{"formula": "TlLa2NiO6", "sg": "P21/c", "xc": "r²SCAN+U", "electron mass (along b) [m_e]": 0.64, "electron mass (at 6° from a) [m_e]": 2.3, "electron mass (at 6° from the normal to the ab plane) [m_e]": 8.2}
{"formula": "AlLaS3", "sg": "P2_1/c, #14", "xc": "r2SCAN", "electron mass (along b) [m_e]": 0.52, "electron mass (at 8° from c) [m_e]": 0.82, "electron mass (at 8° from the normal to the bc plane) [m_e]": 7.8}
{"formula": "Sr2AlWO6", "sg": "I4/mmm", "xc": "r²SCAN+U", "electron mass (in the ab plane) [m_e]": 1.4, "electron mass (along c) [m_e]": 0.78}
{"formula": "Li4TcH5", "sg": "I4/m", "xc": "r2SCAN", "electron mass (in the ab plane) [m_e]": 6.7, "electron mass (along c) [m_e]": 0.31}